At the r2SCAN+rVV10 level, trifluoroacetylacetone (enol) adsorbed on bare monoclinic HfO2(-111) (coverage 0.76 per nm², intact) (remark: at best metastable, as a reacted form is lower in r2SCAN+rVV10) shows a d$_{min}$(O_ads-Hf_surf) of 2.04 angstrom, a d$_{min}$(C_ads-O_surf) of 1.37 angstrom, a largest Δr(C–O) upon adsorption of 0.187 angstrom, a maximum adsorption-induced C–C bond length change of 0.123 angstrom and a largest Δr(O–H) upon adsorption of -0.067 angstrom.
At the HSE06-D3(BJ)//r2SCAN+rVV10 level, the reaction O-H* + Si3H8 → O-SiH2(SiH3)* + SiH4 (first ligand exchange) on α-cristobalite SiO2(101) with 4.9 single silanols per nm² (1.63 nm² cell) shows an E$_{LUMO}$ − E$_{vac}$ of the slab after reaction, with any gaseous byproduct removed of -1.31 eV.